Calculated properties

Within r2SCAN, cubic perovskite EuPdH3 is found to have a plasma frequency of 4.81 eV, an rms electron group velocity at E_F of 6.46 ×10⁵ m/s, a product of resistivity and mean free path of 15.6 ×10⁻¹⁶ Ω m² and a transport spin polarization P_t of -40 %. Within r2SCAN, Fe1 Pt2 Rh9 (space group P4/mmm, #123) is found to have a plasma frequency of 5.65 eV, an rms electron group velocity at E_F of 3.72 ×10⁵ m/s, a product of resistivity and mean free path of 6.34 ×10⁻¹⁶ Ω m², a lowest free-carrier plasma energy of 5.03 eV, a largest principal value of ω_p of 5.94 eV and a resistivity–mean free path product along the best axis of 5.83 ×10⁻¹⁶ Ω m². Within r2SCAN, Al1 Ru2 Sb1 (space group Fm-3m, #225) is found to have a plasma frequency of 3.53 eV, an rms electron group velocity at E_F of 8.87 ×10⁵ m/s and a product of resistivity and mean free path of 37.1 ×10⁻¹⁶ Ω m². Within r2SCAN, Ge4 In1 La2 Pd3 (space group P-4m2, #115) is found to have a plasma frequency of 4.19 eV, an rms electron group velocity at E_F of 6.39 ×10⁵ m/s, a product of resistivity and mean free path of 18.9 ×10⁻¹⁶ Ω m², a lowest free-carrier plasma energy of 2.43 eV, a largest principal value of ω_p of 4.83 eV and a resistivity–mean free path product along the best axis of 14.7 ×10⁻¹⁶ Ω m². Within r2SCAN, Hf1 In1 Nb2 (space group Imm2, #44) is found to have a plasma frequency of 3.69 eV, an rms electron group velocity at E_F of 3.08 ×10⁵ m/s, a product of resistivity and mean free path of 12.1 ×10⁻¹⁶ Ω m², a lowest free-carrier plasma energy of 2.95 eV, a largest principal value of ω_p of 4.82 eV and a resistivity–mean free path product along the best axis of 7.50 ×10⁻¹⁶ Ω m². Within r²SCAN+rVV10, N1 Y2 (space group P-3m1, #164) is found to have a plasma frequency of 2.42 eV, an rms electron group velocity at E_F of 3.27 ×10⁵ m/s, a product of resistivity and mean free path of 29.5 ×10⁻¹⁶ Ω m², a lowest free-carrier plasma energy of 2.06 eV, a largest principal value of ω_p of 2.59 eV and a resistivity–mean free path product along the best axis of 27.5 ×10⁻¹⁶ Ω m². Within r2SCAN, MnTi4S8 (space group C2/m) is found to have a plasma frequency of 1.94 eV, an rms electron group velocity at E_F of 2.82 ×10⁵ m/s, a product of resistivity and mean free path of 38.9 ×10⁻¹⁶ Ω m², a lowest free-carrier plasma energy of 1.09 eV, a largest principal value of ω_p of 2.38 eV and a resistivity–mean free path product along the best axis of 26.9 ×10⁻¹⁶ Ω m². Within r2SCAN, SrPt2GaGe (space group P4/nmm) is found to have a plasma frequency of 4.62 eV, an rms electron group velocity at E_F of 6.20 ×10⁵ m/s, a product of resistivity and mean free path of 15.3 ×10⁻¹⁶ Ω m², a lowest free-carrier plasma energy of 2.80 eV, a largest principal value of ω_p of 5.30 eV and a resistivity–mean free path product along the best axis of 11.8 ×10⁻¹⁶ Ω m². Within r2SCAN, Ga1 O4 Rh1 (space group P2_1/c, #14) is found to have a plasma frequency of 0.90 eV, an rms electron group velocity at E_F of 1.82 ×10⁵ m/s, a product of resistivity and mean free path of 120 ×10⁻¹⁶ Ω m², a lowest free-carrier plasma energy of 0.50 eV, a largest principal value of ω_p of 1.17 eV and a resistivity–mean free path product along the best axis of 77.9 ×10⁻¹⁶ Ω m². Within r2SCAN, N2 Sc7 Sn3 (space group Cmmm, #65) is found to have a plasma frequency of 2.67 eV, an rms electron group velocity at E_F of 2.95 ×10⁵ m/s, a product of resistivity and mean free path of 21.4 ×10⁻¹⁶ Ω m², a lowest free-carrier plasma energy of 2.25 eV, a largest principal value of ω_p of 2.99 eV and a resistivity–mean free path product along the best axis of 17.0 ×10⁻¹⁶ Ω m². Within r2SCAN, Fe3Ir (space group P2/m) is found to have a plasma frequency of 5.42 eV, an rms electron group velocity at E_F of 6.34 ×10⁵ m/s, a product of resistivity and mean free path of 11.9 ×10⁻¹⁶ Ω m², a lowest free-carrier plasma energy of 5.03 eV, a largest principal value of ω_p of 5.87 eV and a resistivity–mean free path product along the best axis of 10.0 ×10⁻¹⁶ Ω m². La6In5Sn (space group Immm) was studied in r2SCAN, where its plasma frequency equals 2.73 eV, its rms electron group velocity at E_F equals 4.71 ×10⁵ m/s, its product of resistivity and mean free path equals 36.8 ×10⁻¹⁶ Ω m², its lowest free-carrier plasma energy equals 2.50 eV, its largest principal value of ω_p equals 2.98 eV and its resistivity–mean free path product along the best axis equals 30.3 ×10⁻¹⁶ Ω m². In8 Ni4 Y1 (space group I4/mmm, #139) was studied in r2SCAN, where its plasma frequency equals 4.02 eV, its rms electron group velocity at E_F equals 5.42 ×10⁵ m/s, its product of resistivity and mean free path equals 18.4 ×10⁻¹⁶ Ω m², its lowest free-carrier plasma energy equals 3.97 eV, its largest principal value of ω_p equals 4.05 eV and its resistivity–mean free path product along the best axis equals 16.7 ×10⁻¹⁶ Ω m². Within r2SCAN, Ru1 V2 W1 (space group P4/mmm, #123) is found to have a plasma frequency of 4.70 eV, an rms electron group velocity at E_F of 5.33 ×10⁵ m/s, a product of resistivity and mean free path of 13.1 ×10⁻¹⁶ Ω m², a lowest free-carrier plasma energy of 4.63 eV, a largest principal value of ω_p of 4.85 eV and a resistivity–mean free path product along the best axis of 11.9 ×10⁻¹⁶ Ω m². Al1 Pt1 Rh1 (space group I4mm, #107) was studied in r2SCAN, where its plasma frequency equals 6.21 eV, its rms electron group velocity at E_F equals 6.91 ×10⁵ m/s, its product of resistivity and mean free path equals 8.96 ×10⁻¹⁶ Ω m², its lowest free-carrier plasma energy equals 5.43 eV, its largest principal value of ω_p equals 6.56 eV and its resistivity–mean free path product along the best axis equals 8.02 ×10⁻¹⁶ Ω m². Co1 Cu1 Ge1 Ni1 (space group F-43m, #216) was studied in r2SCAN, where its plasma frequency equals 4.89 eV, its rms electron group velocity at E_F equals 5.78 ×10⁵ m/s and its product of resistivity and mean free path equals 12.1 ×10⁻¹⁶ Ω m². La1 Ni1 Rh2 (space group R-3m, #166) was studied in r2SCAN, where its plasma frequency equals 2.99 eV, its rms electron group velocity at E_F equals 3.02 ×10⁵ m/s, its product of resistivity and mean free path equals 17.7 ×10⁻¹⁶ Ω m², its lowest free-carrier plasma energy equals 2.53 eV, its largest principal value of ω_p equals 3.19 eV and its resistivity–mean free path product along the best axis equals 16.4 ×10⁻¹⁶ Ω m². Al4 Pd1 Rh5 (space group P4/mmm, #123) was studied in r2SCAN, where its plasma frequency equals 4.05 eV, its rms electron group velocity at E_F equals 4.19 ×10⁵ m/s, its product of resistivity and mean free path equals 13.8 ×10⁻¹⁶ Ω m², its lowest free-carrier plasma energy equals 2.18 eV, its largest principal value of ω_p equals 4.71 eV and its resistivity–mean free path product along the best axis equals 10.3 ×10⁻¹⁶ Ω m². B4 Pu1 Zr1 (space group P6/mmm, #191) was studied in r2SCAN, where its plasma frequency equals 3.21 eV, its rms electron group velocity at E_F equals 3.77 ×10⁵ m/s, its product of resistivity and mean free path equals 19.2 ×10⁻¹⁶ Ω m², its lowest free-carrier plasma energy equals 3.11 eV, its largest principal value of ω_p equals 3.26 eV and its resistivity–mean free path product along the best axis equals 18.7 ×10⁻¹⁶ Ω m². Pb1 Pd2 Sr2 (space group C2/c, #15) was studied in r2SCAN, where its plasma frequency equals 2.67 eV, its rms electron group velocity at E_F equals 3.35 ×10⁵ m/s, its product of resistivity and mean free path equals 25.5 ×10⁻¹⁶ Ω m², its lowest free-carrier plasma energy equals 2.41 eV, its largest principal value of ω_p equals 3.11 eV and its resistivity–mean free path product along the best axis equals 21.6 ×10⁻¹⁶ Ω m². Within r2SCAN, B1 Co4 Er1 (space group P6/mmm, #191) is found to have a plasma frequency of 3.36 eV, an rms electron group velocity at E_F of 3.05 ×10⁵ m/s, a product of resistivity and mean free path of 15.9 ×10⁻¹⁶ Ω m², a lowest free-carrier plasma energy of 2.91 eV, a largest principal value of ω_p of 4.11 eV and a resistivity–mean free path product along the best axis of 14.1 ×10⁻¹⁶ Ω m². Within r²SCAN+rVV10, Bi3 Ni1 (space group P2_1/m, #11) is found to have a plasma frequency of 5.19 eV, an rms electron group velocity at E_F of 7.86 ×10⁵ m/s, a product of resistivity and mean free path of 15.2 ×10⁻¹⁶ Ω m², a lowest free-carrier plasma energy of 3.56 eV, a largest principal value of ω_p of 6.59 eV and a resistivity–mean free path product along the best axis of 9.56 ×10⁻¹⁶ Ω m². Ag3 Ca1 Ga2 (space group P6/mmm, #191) was studied in r2SCAN, where its plasma frequency equals 5.46 eV, its rms electron group velocity at E_F equals 7.72 ×10⁵ m/s, its product of resistivity and mean free path equals 14.0 ×10⁻¹⁶ Ω m², its lowest free-carrier plasma energy equals 4.59 eV, its largest principal value of ω_p equals 6.89 eV and its resistivity–mean free path product along the best axis equals 10.3 ×10⁻¹⁶ Ω m². Within r2SCAN, Ba1 Pt2 Sc1 Zn1 (space group I-4m2, #119) is found to have a plasma frequency of 3.39 eV, an rms electron group velocity at E_F of 4.25 ×10⁵ m/s, a product of resistivity and mean free path of 19.5 ×10⁻¹⁶ Ω m², a lowest free-carrier plasma energy of 3.16 eV, a largest principal value of ω_p of 3.80 eV and a resistivity–mean free path product along the best axis of 16.2 ×10⁻¹⁶ Ω m².